Calculated properties

We ran a mean-field microkinetic model on rev-vdW-DF2 (worse than guessing on published processes) on the thermal ALD cycle MoCl$_{4}$ / purge / SiH$_{4}$ / purge for Mo on Mo(111) (doses: 10 Pa for 2 s then 100 Pa for 10 s, with 5 s purges) (remark: this model missed its lab check; some by-products' volatility is assumed; no growth of Mo, with solid MoSi2 favoured; that may be false, as this functional puts deposition too far uphill) and found that its net growth per cycle (GPC) of Mo at 100 °C is 0.00 atoms/nm².
When thermal ALD of MoSi2 on Mo/Si-terminated tetragonal MoSi2(110) from MoOCl4, then Si3H8 (doses: 10 Pa for 2 s then 100 Pa for 10 s, with 5 s purges) is calculated with a mean-field microkinetic model on optB88-vdW//rev-vdW-DF2 (worse than guessing on published processes) (remark: this model missed its lab check; some by-products' volatility is assumed; no growth of MoSi2, with solid SiO2 favoured; that may be false, as this functional puts deposition too far uphill), the net growth per cycle (GPC) of Mo at 400 °C is 0.00 atoms/nm² and the net growth per cycle (GPC) of Si at 400 °C is 0.00 atoms/nm².
We ran a mean-field microkinetic model on rev-vdW-DF2 (worse than guessing on published processes) on thermal ALD, film: Mo$_{5}$Si$_{3}$, starting surface: Mo$_{5}$Si$_{3}$(110), Si-terminated, pulse sequence: MoF$_{6}$, Si$_{3}$H$_{8}$ (doses: 10 Pa for 2 s then 100 Pa for 10 s, with 5 s purges) (remark: this model missed its lab check; some by-products' volatility is assumed; saturation is unsure, as dense layers rebuild the surface; no growth of Mo5Si3; that may be false, as this functional puts deposition too far uphill) and found that its net growth per cycle (GPC) of Mo at 100 °C is 0.00 atoms/nm² and its net growth per cycle (GPC) of Si at 100 °C is 0.00 atoms/nm².